{"formula": "LiS2Sm", "sg": "#166", "case": "under +1.12% shear between [0001] and [11-20]", "xc": "r2SCAN meta-GGA", "density of electronic states g(E) within roughly 0.2 eV on either side of the Fermi level [states/eV per atom]": 0.588, "average Fermi velocity [10⁵ m/s]": 0.739, "spin polarization ratio near the Fermi energy [%]": 100, "largest on-site spin moment [μB]": 4.946}
{"formula": "ZrPtGe", "sg": "F-43m", "xc": "rMGGAC", "hole effective mass (harmonic mean over directions) [m_0]": 0.394}
{"formula": "FrI2K", "sg": "#166", "case": "ε_biax = +3% in the (0001) plane", "xc": "r2SCAN meta-GGA", "remark": "without LO-TO splitting", "highest Γ-point phonon frequency [cm-1]": 96}
{"formula": "ordered In0.5Al0.5P0.5Sb0.5", "sg": "#26", "xc": "PET-MAD-S 1.6 (machine-learned potential)", "formation energy [eV/atom]": -0.4}
{"formula": "SiSnSrZn2", "sg": "#107", "xc": "r2SCAN meta-GGA", "formation energy [eV/atom]": -0.3}
{"formula": "ordered AlP0.2Sb0.8", "sg": "#44", "xc": "DFT (PBEsol)", "remark": "doubtful", "ε∞ (isotropic average)": 11.45, "average lattice thermal conductivity at 300 K [W/mK]": 20.29, "average κL at 300 K (isotopically pure) [W/mK]": 20.55, "directionally averaged long-wavelength refractive index": 3.384}
{"formula": "Cu2GeTe3", "sg": "#44", "xc": "DFT (PBEsol)", "atomic volume [Å³ per atom]": 26}
{"formula": "SrPt5", "sg": "P6/mmm", "xc": "PET-OMat-S (machine-learned potential)", "lowest zone-centre optic mode frequency (negative when imaginary) [cm-1]": 64.44}